Simulation summary

an interstitial H atom near the interface of a SiO<sub>2</sub> layer on Si(110) (7.7 Å deep in the Si from interface 1, bonds to 2 Si at charge +1 vs. 1 Si at charge -1) was studied in r²SCAN (remark: one site in one model; a metastable level in HSE06; the same calculation in HSE06 missed its lab check), where its defect level (+1/0) above E<sub>V</sub> of silicon equals 0.66 eV and its defect level (0/-1) above E<sub>V</sub> of silicon equals 0.48 eV.